First-principles data

Mg4RhGe (C2/c)
functional: DFT (r2SCAN)
R(450 nm): 54 %
R(550 nm): 58 %
R(633 nm): 59 %
R(650 nm): 59 %

Pt4La2Sb3As (P-4m2)
functional: DFT (r2SCAN)
R(450 nm): 48 %
R(550 nm): 49 %
R(633 nm): 48 %
R(650 nm): 48 %

MnSbO4 (I4_1md)
functional: r2SCAN+U
R(450 nm): 15 %
R(550 nm): 13 %
R(633 nm): 15 %
R(650 nm): 15 %

Ag2Pd3Y3 (P6_3/mcm)
functional: DFT (r2SCAN)
R(450 nm): 31 %
R(550 nm): 55 %
R(633 nm): 64 %
R(650 nm): 65 %